First-principles data

HSE06 gives a Tc atom occupying a Si lattice site (TcSi) in β-trisilicon tetranitride (space group P6$_{3}$/m) (net spin 1 μB at charge 0 and 0 μB at charge -1) (remark: such values missed their lab check) an E(q = 0, R$_{eq}$ of q = -1) − E(q = 0, R$_{eq}$ of q = 0) of 0.66 eV, a Huang–Rhys factor on the q = 0 potential energy surface, starting from the q = -1 structure of 12, an effective harmonic phonon energy of the q = 0 potential energy curve in the 0/-1 configuration coordinate diagram of 44 meV, an E(q = -1, R$_{eq}$ of q = 0) − E(q = -1, R$_{eq}$ of q = -1) of 0.68 eV, a Huang–Rhys factor on the q = -1 potential energy surface, starting from the q = 0 structure of 12 and an effective harmonic phonon energy of the q = -1 potential energy curve in the 0/-1 configuration coordinate diagram of 45 meV.
r2SCAN gives a Cl atom occupying a N lattice site (ClN) in wurtzite aluminium nitride (net spin 0 μB at charge +2 and 1 μB at charge +1) (remark: such values missed their lab check) an E(q = +2, R$_{eq}$ of q = +1) − E(q = +2, R$_{eq}$ of q = +2) of 1.37 eV, a Huang–Rhys factor on the q = +2 potential energy surface, starting from the q = +1 structure of 24, an effective harmonic phonon energy of the q = +2 potential energy curve in the +2/+1 configuration coordinate diagram of 52 meV, an effective harmonic phonon energy of the q = +1 potential energy curve in the +2/+1 configuration coordinate diagram of 54 meV and a PL FWHM (0 K, hole capture, initial charge +1) of 0.67 eV.
HSE06 predicts that the complex formed by a Cl atom occupying a C lattice site and a vanadium atom occupying a Si lattice site in 4H-carborundum (on the quasi-cubic site of C and the quasi-cubic site of Si, net spin 2 μB at charge +2 and 3 μB at charge +1) (remark: the spin is unsure; such values missed their lab check) has an E(q = +2, R$_{eq}$ of q = +1) − E(q = +2, R$_{eq}$ of q = +2) of 0.64 eV, a Huang–Rhys factor on the q = +2 potential energy surface, starting from the q = +1 structure of 12, an effective harmonic phonon energy of the q = +2 potential energy curve in the +2/+1 configuration coordinate diagram of 48 meV, an E(q = +1, R$_{eq}$ of q = +2) − E(q = +1, R$_{eq}$ of q = +1) of 0.29 eV, a Huang–Rhys factor on the q = +1 potential energy surface, starting from the q = +2 structure of 5.8 and an effective harmonic phonon energy of the q = +1 potential energy curve in the +2/+1 configuration coordinate diagram of 40 meV.
DD-r²SCAN gives a Na atom occupying an Al lattice site (NaAl) in alpha-aluminum(III) oxide (net spin 3 μB at charge +1 and 2 μB at charge 0) (remark: the spin is unsure; such values missed their lab check) an E(q = +1, R$_{eq}$ of q = 0) − E(q = +1, R$_{eq}$ of q = +1) of 1.49 eV, a Huang–Rhys factor on the q = +1 potential energy surface, starting from the q = 0 structure of 21, an effective harmonic phonon energy of the q = +1 potential energy curve in the +1/0 configuration coordinate diagram of 64 meV, an E(q = 0, R$_{eq}$ of q = +1) − E(q = 0, R$_{eq}$ of q = 0) of 1.63 eV, a Huang–Rhys factor on the q = 0 potential energy surface, starting from the q = +1 structure of 22 and an effective harmonic phonon energy of the q = 0 potential energy curve in the +1/0 configuration coordinate diagram of 68 meV.
HISS gives the Sn-Ta pair (SnHf–TaHf) in monoclinic hafnium(IV) oxide (net spin 0 μB at charge +1 and 1 μB at charge 0, in a metastable form at charge 0) (remark: one charge is never the lowest (negative U); such values missed their lab check) an E(q = +1, R$_{eq}$ of q = 0) − E(q = +1, R$_{eq}$ of q = +1) of 0.99 eV, a Huang–Rhys factor on the q = +1 potential energy surface, starting from the q = 0 structure of 19, an effective harmonic phonon energy of the q = +1 potential energy curve in the +1/0 configuration coordinate diagram of 45 meV, an E(q = 0, R$_{eq}$ of q = +1) − E(q = 0, R$_{eq}$ of q = 0) of 0.98 eV, a Huang–Rhys factor on the q = 0 potential energy surface, starting from the q = +1 structure of 19 and an effective harmonic phonon energy of the q = 0 potential energy curve in the +1/0 configuration coordinate diagram of 44 meV.
r2SCAN predicts that the Al-Be pair (AlGa–BeGa) in wurtzite gallium mononitride (space group P6$_{3}$mc) (net spin 1 μB at charge 0 and 0 μB at charge -1) (remark: one charge would lose its carrier to a band; from an extrapolated curve; such values missed their lab check) has an E(q = 0, R$_{eq}$ of q = -1) − E(q = 0, R$_{eq}$ of q = 0) of 0.54 eV and a Huang–Rhys factor on the q = 0 potential energy surface, starting from the q = -1 structure of 16.
DD-r²SCAN gives the Bi-Se pair (BiSi–SeSi) in diamond cubic elemental silicon (space group Fd-3m) (net spin 0 μB at charge +1 and 1 μB at charge 0) (remark: it has rearranged away from the named sites; such values missed their lab check) an E(q = +1, R$_{eq}$ of q = 0) − E(q = +1, R$_{eq}$ of q = +1) of 0.05 eV, a Huang–Rhys factor on the q = +1 potential energy surface, starting from the q = 0 structure of 2.3, an effective harmonic phonon energy of the q = +1 potential energy curve in the +1/0 configuration coordinate diagram of 23 meV, an E(q = 0, R$_{eq}$ of q = +1) − E(q = 0, R$_{eq}$ of q = 0) of 0.05 eV, a Huang–Rhys factor on the q = 0 potential energy surface, starting from the q = +1 structure of 2.2 and an effective harmonic phonon energy of the q = 0 potential energy curve in the +1/0 configuration coordinate diagram of 22 meV.
r2SCAN predicts that vanadium (V, which isn't a vacancy) on Mg's site in MgO (space group Fm-3m) (net spin 1 μB at charge +2 and 2 μB at charge +1) (remark: such values missed their lab check) has an E(q = +2, R$_{eq}$ of q = +1) − E(q = +2, R$_{eq}$ of q = +2) of 1.13 eV, a Huang–Rhys factor on the q = +2 potential energy surface, starting from the q = +1 structure of 15, an effective harmonic phonon energy of the q = +2 potential energy curve in the +2/+1 configuration coordinate diagram of 73 meV, an E(q = +1, R$_{eq}$ of q = +2) − E(q = +1, R$_{eq}$ of q = +1) of 1.19 eV, a Huang–Rhys factor on the q = +1 potential energy surface, starting from the q = +2 structure of 16 and an effective harmonic phonon energy of the q = +1 potential energy curve in the +2/+1 configuration coordinate diagram of 68 meV.
HSE06 predicts that Be on Ga's site next to a vacancy of Ga in zinc-blende GaAs (space group F-43m) (net spin 0 μB at charge 0 and 1 μB at charge -1, in a metastable form at charge -1) (remark: the same atoms are lower as another defect; the spin is unsure; may be a broken-symmetry spin state; from an extrapolated curve; such values missed their lab check) has an E(q = 0, R$_{eq}$ of q = -1) − E(q = 0, R$_{eq}$ of q = 0) of 0.20 eV and a Huang–Rhys factor on the q = 0 potential energy surface, starting from the q = -1 structure of 22.
r2SCAN predicts that the S-Sn pair (SO–SnSi) in α-quartz silicon(IV) oxide (space group P3$_{2}$21) (net spin 1 μB at charge +1 and 0 μB at charge 0) (remark: from an extrapolated curve; such values missed their lab check) has an E(q = +1, R$_{eq}$ of q = 0) − E(q = +1, R$_{eq}$ of q = +1) of 0.88 eV and a Huang–Rhys factor on the q = +1 potential energy surface, starting from the q = 0 structure of 36.
HSE06 gives the P-vacancy pair (PGe–VGe) in diamond-cubic germanium (net spin 1 μB at charge -2 and 0 μB at charge -3) (remark: less sure for a partly filled level; such values missed their lab check) an E(q = -2, R$_{eq}$ of q = -3) − E(q = -2, R$_{eq}$ of q = -2) of 0.05 eV, a Huang–Rhys factor on the q = -2 potential energy surface, starting from the q = -3 structure of 4.2, an effective harmonic phonon energy of the q = -2 potential energy curve in the -2/-3 configuration coordinate diagram of 12 meV, an E(q = -3, R$_{eq}$ of q = -2) − E(q = -3, R$_{eq}$ of q = -3) of 0.06 eV, a Huang–Rhys factor on the q = -3 potential energy surface, starting from the q = -2 structure of 4.3 and an effective harmonic phonon energy of the q = -3 potential energy curve in the -2/-3 configuration coordinate diagram of 13 meV.
HISS predicts that Cl on P's site in zinc-blende GaP (space group F-43m) (net spin 0 μB at charge +2 and 1 μB at charge +1) (remark: one charge is never the lowest (negative U); such values missed their lab check) has an E(q = +2, R$_{eq}$ of q = +1) − E(q = +2, R$_{eq}$ of q = +2) of 0.06 eV, a Huang–Rhys factor on the q = +2 potential energy surface, starting from the q = +1 structure of 1.9, an effective harmonic phonon energy of the q = +2 potential energy curve in the +2/+1 configuration coordinate diagram of 24 meV, an E(q = +1, R$_{eq}$ of q = +2) − E(q = +1, R$_{eq}$ of q = +1) of 0.05 eV, a Huang–Rhys factor on the q = +1 potential energy surface, starting from the q = +2 structure of 1.8 and an effective harmonic phonon energy of the q = +1 potential energy curve in the +2/+1 configuration coordinate diagram of 23 meV.
DD-r²SCAN gives interstitial Te (Te$_{\mathrm{i}}$) in cubic cadmium(II) telluride (net spin 0 μB at charge +2 and 1 μB at charge +1) (remark: the same atoms are lower as another defect; from an extrapolated curve; such values missed their lab check) an E(q = +2, R$_{eq}$ of q = +1) − E(q = +2, R$_{eq}$ of q = +2) of 1.09 eV.
DD-r²SCAN predicts that the In-vacancy pair (InZn–VZn) in wurtzite zinc monoxide (space group P6$_{3}$mc) (net spin 2 μB at charge +1 and 1 μB at charge 0) (remark: such values missed their lab check) has an E(q = +1, R$_{eq}$ of q = 0) − E(q = +1, R$_{eq}$ of q = +1) of 0.80 eV, a Huang–Rhys factor on the q = +1 potential energy surface, starting from the q = 0 structure of 26, an effective harmonic phonon energy of the q = +1 potential energy curve in the +1/0 configuration coordinate diagram of 26 meV, an E(q = 0, R$_{eq}$ of q = +1) − E(q = 0, R$_{eq}$ of q = 0) of 0.96 eV, a Huang–Rhys factor on the q = 0 potential energy surface, starting from the q = +1 structure of 27 and an effective harmonic phonon energy of the q = 0 potential energy curve in the +1/0 configuration coordinate diagram of 32 meV.
HSE06 predicts that the Mg-vacancy pair (MgIn–VIn) in c-diindium trioxide (on the In site with 6 O neighbours at a mean 2.18 Å and the In site with 6 O neighbours at a mean 2.19 Å, net spin 2 μB at charge 0 and 1 μB at charge -1) (remark: from an extrapolated curve; such values missed their lab check) has an E(q = -1, R$_{eq}$ of q = 0) − E(q = -1, R$_{eq}$ of q = -1) of 1.88 eV.
DD-r²SCAN gives Ta on In's site in zinc-blende InP (space group F-43m) (net spin 0 μB at charge +2 and 1 μB at charge +1) (remark: such values missed their lab check) an E(q = +2, R$_{eq}$ of q = +1) − E(q = +2, R$_{eq}$ of q = +2) of 0.15 eV, a Huang–Rhys factor on the q = +2 potential energy surface, starting from the q = +1 structure of 6.5, an effective harmonic phonon energy of the q = +2 potential energy curve in the +2/+1 configuration coordinate diagram of 21 meV, an E(q = +1, R$_{eq}$ of q = +2) − E(q = +1, R$_{eq}$ of q = +1) of 0.15 eV, a Huang–Rhys factor on the q = +1 potential energy surface, starting from the q = +2 structure of 6.3 and an effective harmonic phonon energy of the q = +1 potential energy curve in the +2/+1 configuration coordinate diagram of 21 meV.
r2SCAN predicts that F on O's site next to a vacancy of Ga in beta-Ga2O3 (space group C2/m) (on the Ga site with 4 O neighbours at a mean 1.84 Å and the O site with 3 Ga neighbours at a mean 1.91 Å, net spin 3 μB at charge +1 and 2 μB at charge 0, in a metastable form at charge +1) (remark: one charge would lose its carrier to a band; from an extrapolated curve; such values missed their lab check) has an E(q = +1, R$_{eq}$ of q = 0) − E(q = +1, R$_{eq}$ of q = +1) of 0.54 eV and a Huang–Rhys factor on the q = +1 potential energy surface, starting from the q = 0 structure of 14.
HSE06 predicts that a La atom occupying a Hf lattice site (LaHf) in ordered Hf$_{0.5}$Zr$_{0.5}$O$_{2}$ (space group Pc) (net spin 1 μB at charge 0 and 0 μB at charge -1) (remark: the same atoms are lower as another defect; from an extrapolated curve; such values missed their lab check) has an E(q = 0, R$_{eq}$ of q = -1) − E(q = 0, R$_{eq}$ of q = 0) of 1.06 eV and a Huang–Rhys factor on the q = 0 potential energy surface, starting from the q = -1 structure of 32.
HSE06 gives W on Ge's site in rutile GeO2 (space group P42/mnm) (net spin 0 μB at charge +2 and 1 μB at charge +1) (remark: such values missed their lab check) an E(q = +2, R$_{eq}$ of q = +1) − E(q = +2, R$_{eq}$ of q = +2) of 0.86 eV, a Huang–Rhys factor on the q = +2 potential energy surface, starting from the q = +1 structure of 13, an effective harmonic phonon energy of the q = +2 potential energy curve in the +2/+1 configuration coordinate diagram of 57 meV, an E(q = +1, R$_{eq}$ of q = +2) − E(q = +1, R$_{eq}$ of q = +1) of 0.88 eV, a Huang–Rhys factor on the q = +1 potential energy surface, starting from the q = +2 structure of 13 and an effective harmonic phonon energy of the q = +1 potential energy curve in the +2/+1 configuration coordinate diagram of 57 meV.
HISS gives Cl on Te's site in ZnTe (space group F-43m) (net spin 1 μB at charge 0 and 0 μB at charge -1) (remark: one charge is never the lowest (negative U); such values missed their lab check) an E(q = 0, R$_{eq}$ of q = -1) − E(q = 0, R$_{eq}$ of q = 0) of 0.72 eV.
DD-r²SCAN predicts that a B interstitial defect (B$_{\mathrm{i}}$) in C (carbon) (space group Fd-3m) (net spin 0 μB at charge -1 and 1 μB at charge -2, in a metastable form at charge -1) (remark: the same atoms are lower as another defect; such values missed their lab check) has an E(q = -1, R$_{eq}$ of q = -2) − E(q = -1, R$_{eq}$ of q = -1) of 0.27 eV, a Huang–Rhys factor on the q = -1 potential energy surface, starting from the q = -2 structure of 4.4, an effective harmonic phonon energy of the q = -1 potential energy curve in the -1/-2 configuration coordinate diagram of 61 meV, an E(q = -2, R$_{eq}$ of q = -1) − E(q = -2, R$_{eq}$ of q = -2) of 0.30 eV, a Huang–Rhys factor on the q = -2 potential energy surface, starting from the q = -1 structure of 4.3 and an effective harmonic phonon energy of the q = -2 potential energy curve in the -1/-2 configuration coordinate diagram of 70 meV.
r2SCAN gives a Cu atom occupying an Y lattice site (CuY) in C-type yttrium sesquioxide (on the Y site with 6 O neighbours at a mean 2.28 Å, net spin 2 μB at charge +2 and 1 μB at charge +1) (remark: the same atoms are lower as another defect; the spin is unsure; one charge would lose its carrier to a band; from an extrapolated curve; such values missed their lab check) an E(q = +2, R$_{eq}$ of q = +1) − E(q = +2, R$_{eq}$ of q = +2) of 0.62 eV and a Huang–Rhys factor on the q = +2 potential energy surface, starting from the q = +1 structure of 18.
r2SCAN gives a C atom occupying an O lattice site (CO) in tetragonal rutile tin(IV) oxide (net spin 0 μB at charge +4 and 1 μB at charge +3, in a metastable form at charge +4 and +3) (remark: it has rearranged away from the named sites; one charge is never the lowest (negative U); the same atoms are lower as another defect; such values missed their lab check) an E(q = +4, R$_{eq}$ of q = +3) − E(q = +4, R$_{eq}$ of q = +4) of 1.26 eV, a Huang–Rhys factor on the q = +4 potential energy surface, starting from the q = +3 structure of 37, an effective harmonic phonon energy of the q = +4 potential energy curve in the +4/+3 configuration coordinate diagram of 29 meV and an effective harmonic phonon energy of the q = +3 potential energy curve in the +4/+3 configuration coordinate diagram of 29 meV.
HISS predicts that a F atom occupying an O lattice site (FO) in wurtzite beryllium monoxide (net spin 1 μB at charge 0 and 0 μB at charge -1) (remark: one charge is never the lowest (negative U); such values missed their lab check) has an E(q = 0, R$_{eq}$ of q = -1) − E(q = 0, R$_{eq}$ of q = 0) of 2.61 eV, a Huang–Rhys factor on the q = 0 potential energy surface, starting from the q = -1 structure of 45, an effective harmonic phonon energy of the q = 0 potential energy curve in the 0/-1 configuration coordinate diagram of 53 meV, an E(q = -1, R$_{eq}$ of q = 0) − E(q = -1, R$_{eq}$ of q = -1) of 2.36 eV, a Huang–Rhys factor on the q = -1 potential energy surface, starting from the q = 0 structure of 36 and an effective harmonic phonon energy of the q = -1 potential energy curve in the 0/-1 configuration coordinate diagram of 61 meV.